Simulation summary

formula	symmetry	method	remark	formation enthalpy [eV atom⁻¹]	expt.
cadmium manganite (CdMn₂O₄)	I4₁/a	LAK	not the ground state; doubtful: it includes the strain energy of another functional's geometry	-1.98	-
tantalum diboride (TaB₂)	P6₃/mmc	DFT-PBE	-	-0.66	TaB2 (P6/mmm): formation enthalpy = -50.2 kcal/mol
intermetallic MnFe₂Co	P6̄m2	MACE-MPA-0 (machine-learned potential)	-	0.06	-
magnesium tin selenide (MgSn₅Se₆)	Cmm2	DFT (LDA)	-	-0.40	-